Simulation summary

crystal & symmetry & system & method & remark & result \\
\hline
Ti$_3$Co$_4$Ag & P3m1 & - & r2SCAN & doubtful: it includes the strain energy of another functional's geometry & formation energy from the elements 0.21 eV/atom \\
NbW$_5$Mo$_2$ & P4$_2$/mmc & - & optB88-vdW & - & density of electronic states g(E) within roughly 0.4 eV on either side of the Fermi level 0.481 states/eV per atom \\
Ga$_3$AlN$_2$Sb$_2$ & Pm & - & HSE06 & doubtful: it includes the strain energy of another functional's geometry & formation energy from the elements -0.15 eV/atom \\
Cd$_2$V$_3$O$_8$ & C2/m & - & r2SCAN & - & maximum local spin moment 1.019 μB \\
Ag$_2$InGaO$_4$ & P-31m & - & r2SCAN & - & ρ$_{calc}$ 7.224 g/cc; mean nearest-neighbour distance 2.051 angstrom; lattice parameter a 5.433 angstrom; unit-cell parameter c 12.52 angstrom \\
Mn$_2$C & P6$_3$/mmc & - & revTPSS & - & formation energy from the elements -0.11 eV/atom \\
CaLiGa$_3$ & I-4m2 & ε_[100] = -4.5%, uniaxial & sX-LDA & - & calculated band gap 0.00 eV \\
C7H7NO2S4 & P21/c & - & HSE06+D3 & - & calculated band gap 2.20 eV \\
B$_4$N$_2$PSb & R3m & - & rev-vdW-DF2 & - & formation energy from the elements 0.07 eV/atom \\
Mo$_3$CoNi$_2$Si$_3$ & P3m1 & - & PBEsol & doubtful & density of electronic states g(E) within roughly 0.2 eV on either side of the Fermi level 0.661 states/eV per atom \\
BaZnSi & P63/mmc & +1.2% biaxial strain in the (10-10) plane & PBEsol & - & density of electronic states g(E) within roughly 0.2 eV on either side of the Fermi level 0.361 states/eV per atom; ΔE vs. the undeformed cell 2.211 meV per atom; mean in-plane stress σ$_∥$ (positive = tensile) 1.151 GPa \\
Sr$_4$MgSe$_5$ & I4/mmm & fixed Sr$_4$MgS$_5$ cell & r2SCAN & - & electron effective mass m* 0.38 m_0 \\
La$_2$Pd & Pnma & - & PET-OMat-S (machine-learned potential) & - & lowest zone-center optical phonon frequency (negative if imaginary) 23.01 cm-1 \\
BaSn$_6$ & Cmcm & - & HSEsol & - & calculated band gap 0.00 eV \\
C$_6$Br$_6$ & P2$_1$/c & +0.75% isotropic strain within the (100) plane & HSE06+D3 & - & calculated min. direct gap 3.689 eV; hole effective mass (harmonic mean over directions) 2.300 m_0; ΔE vs. the undeformed cell -0.052 meV per atom; mean in-plane stress σ$_∥$ (positive = tensile) 0.073 GPa \\
Hf$_6$RuGa$_2$ & P-62m & at a pressure of 8 GPa & rMS-RPBEl & - & density of electronic states g(E) within roughly 0.2 eV on either side of the Fermi level 0.910 states/eV per atom \\